Computed values

At the RPBE ΔSCF on r2SCAN+rVV10 geometries level, a C atom (bonded to 2 H and 2 C; one of 2 alike) of intact adsorbed BuSH on clean TiN(100) (θ = 0.86 nm⁻²) (remark: not checked against measurements; the hole is probably overscreened in this small cell) shows a core-level C 1s binding-energy shift (relative to C bonded to 2 H and 2 C in gaseous BuSH, the lower in binding energy of 2 such, after adding the adsorbate-free surface's work function) of -1.56 eV.
At the RPBE ΔSCF on r2SCAN+rVV10 geometries level, a C atom (in C4H10N; bonded to 2 H, N and C; one of 2 alike) of reacted Hf(NEt2)4 (split into C12H30HfN3 (on O) and C4H10N (on Mo)) on Mo(110), with half a layer of O in threefold hollows (2×1) (coverage 0.55 per nm²) (remark: not checked against measurements; other products may be lower) shows a core-level C 1s binding-energy shift (relative to C bonded to 2 H, N and C in gaseous Hf(NEt2)4, a mean over 8 such atoms, after adding the adsorbate-free surface's work function) of -0.52 eV.